First-principles data

crystal; system; method; remark; final-state Si–Si bond length for the shorter of the two newly formed bonds [angstrom]; product Si-Si bond distance (longer of the two bonds formed) [angstrom]
clean Si(001)-(2×1) surface with rebonded SB step edges; "reaction SiHCl(g) → SiHCl* (addition to dangling bonds; the Si atom bridges the two sites) at the two atoms of the upper terrace's last dimer (bare Si and bare Si), periodic surface cell, 4.73 nm²"; r2SCAN+rVV10; the steps were kept buckled, though a level form with spins is lower in some methods; 2.32; 2.33